{"formula": "tetragonal O4ThTi", "sg": "I4_1/a", "xc": "r2SCAN meta-GGA", "calculated density [g cm⁻³]": 7.27, "energy above the lowest-energy combination of other phases [meV/atom]": 17, "cohesion energy [eV per atom]": 7.39}
{"formula": "Mg2TiCl6", "sg": "Pnnm", "xc": "r2SCAN+U+rVV10", "calculated density [g cm⁻³]": 2.63, "energy above the lowest-energy combination of other phases [meV/atom]": 18}
{"formula": "tetragonal Bi2KZn2", "sg": "I4/mmm", "xc": "r2SCAN+rVV10", "calculated density [g cm⁻³]": 6.84, "energy above the lowest-energy combination of other phases [meV/atom]": 9, "cohesion energy [eV per atom]": 2.09, "DOS(EF) [per eV per atom]": 0.20}
{"formula": "Cu3Hg2Ga3Sn4Se16", "sg": "P-4", "xc": "r2SCAN meta-GGA", "calculated density [g cm⁻³]": 5.71, "energy above the lowest-energy combination of other phases [meV/atom]": 29, "cohesion energy [eV per atom]": 3.10}